Calculated properties

DFT (PBE) gives AlY$_3$O$_6$ [R3, rhombohedral] an enthalpy of formation of -3.33 eV per atom.
LAK gives Al$_2$GaB$_3$Sb$_6$ [P3m1, trigonal] an enthalpy of formation of 0.25 eV per atom.
DFT (PBE) predicts that Ge4SSeTe2 [C2/m] has a volume of 24.1 Å³/atom.
DFT (PBE) gives Hg2Zn3SeTe4 [Imm2] (-1.5% biaxial strain in the (001) plane) an avg. in-plane stress (+ = tension) of -0.793 GPa.
r2SCAN0 predicts that HgPb$_3$Te$_4$ [R3m, rhombohedral] has a calculated minimum direct band gap of 2.046 eV.
HSE06@PBE predicts that HfZnO$_3$ [R3c, rhombohedral] has a calculated band gap E$_g$ of 5.40 eV.
EAM (force field) gives Cu$_3$Pt$_7$ [C2, monoclinic] a G$_{VRH}$ of 49.71 GPa and a VRH-averaged elastic modulus E of 138.1 GPa.
DFT (PBE) gives 2H-AgGaO2 [P63/mmc] a G$_{VRH}$ of 45.76 GPa, a VRH-averaged elastic modulus E of 123.4 GPa, a stiffness matrix element C11 of 216.8 GPa, a stiffness matrix element C12 of 80.68 GPa and a stiffness matrix element C13 of 68.10 GPa.
SevenNet-l3i5 (machine-learned potential) gives CuSrCdO$_3$ [Imm2, orthorhombic] an enthalpy of formation of -1.43 eV per atom.
DFT (PBEsol) gives a sheet of HfTaSe$_2$S$_2$ (remark: doubtful) an E$_{vac}$ − E$_F$ of 4.93 eV.
MACE-MPA-0 (machine-learned potential) gives Zn$_2$CdCa$_2$O$_5$ [R3m, rhombohedral] a G$_{VRH}$ of 18.89 GPa, a VRH-averaged elastic modulus E of 52.83 GPa, a stiffness matrix element C11 of 125.7 GPa, a stiffness matrix element C12 of 72.43 GPa, a stiffness matrix element C13 of 60.28 GPa and a stiffness matrix element C33 of 142.2 GPa.
MACE-MPA-0 (machine-learned potential) predicts that ZnSiN$_2$ [R3m, rhombohedral] (+1.5% biaxial strain parallel to (0001)) has a lowest ω$_{opt}$(Γ) (< 0 if imaginary) of 155.1 1/cm.
PET-MAD-S 1.6 (machine-learned potential) gives AlIn$_2$PAs$_2$ [I$\bar{4}$m2, tetragonal] a lowest ω$_{opt}$(Γ) (< 0 if imaginary) of 63.44 1/cm.
r2SCAN meta-GGA predicts that NbTa$_2$K$_3$O$_9$ [P4/mmm, tetragonal] has a G$_{VRH}$ of 131.9 GPa, a VRH-averaged elastic modulus E of 325.7 GPa, a stiffness matrix element C11 of 449.5 GPa, a stiffness matrix element C12 of 82.19 GPa and a stiffness matrix element C13 of 82.12 GPa.
r2SCAN+rVV10+SOC predicts that Al$_2$Sc$_2$YN$_5$ [Imm2, orthorhombic] has a direction-averaged hole mass m$_h$ (harmonic mean) of 0.401 m0.
PET-OMat-S (machine-learned potential) gives VSiC2 [Pm] a lowest ω$_{opt}$(Γ) (< 0 if imaginary) of -115.7 1/cm.